Calculated properties

[DFT (PBEsol)] ScInAl2O6 [R3], Al_Sc^0 center, 40-atom cell, from the pure elements (remark: doubtful: it includes the strain energy of another functional's geometry): defect formation energy = 1.83 eV
[r2SCAN meta-GGA] CSi3 [P3m1], V_Si^0 center (site 5 of 6), under -0.5% of biaxial strain in the (0001) plane, 32-atom cell, Si-rich (remark: doubtful: it includes the strain energy of another functional's geometry): defect formation energy = 0.19 eV
[DFT (PBEsol)] ZrN [P63/mmc], C substituting for N, 1 in 18: near-Fermi-level density of states (DOS, window half-width ≈ 0.4 eV) = 0.272 states/eV per atom
[DFT-LDA] CoNi2Si6 [P-3m1], (11-20)-oriented surface, 3.8 Å film: electron work function = 4.76 eV
[SevenNet-l3i5 (machine-learned potential)] MgTe [P63mc], (10-10) surface, 8.0 Å film: surface energy γ = 0.33 J m⁻²
[DFT (PBEsol)] TiTaC2 [R-3m], (10-10)-oriented surface, 4.5 Å film: near-Fermi-level density of states (DOS, window half-width ≈ 0.2 eV) = 0.716 states/eV per atom
[DFT (PBE)] NbPdSi [Pnma], (001)-oriented surface, 3.7 Å film: near-Fermi-level density of states (DOS, window half-width ≈ 0.2 eV) = 0.735 states/eV per atom
[DFT (PBE)] Mo3Fe3N [Fd-3m], V_Fe^0 center (12-fold site), 28-atom cell, from the pure elements (remark: not the ground state; doubtful): defect formation energy = 1.66 eV
[DFT (PBEsol)] Zr2TiN3 [P-3m1], Hf_Zr center, 25% Hf (remark: doubtful): average distance from the dopant site to its 6 nearest neighbors = 2.217 Å, per-atom volume change ΔV/V0 = -0.644 %
[DFT (PBE)] Ni2GeSi [P21], (001) surface, 9.2 Å film (remark: doubtful: it includes the strain energy of another functional's geometry): surface energy γ = 0.61 J m⁻²
[vdW-DF-cx] TiMoTe4 [Pmn21], 2D sheet, 1 layer (remark: doubtful: it includes the strain energy of another functional's geometry): ΔHf = -0.25 eV/atom
[r2SCAN+D3(BJ)-ATM] elpasolite (dipotassium sodium hexafluoroaluminate), (110)-oriented surface, 11.5 Å film: calculated minimum direct band gap = 6.425 eV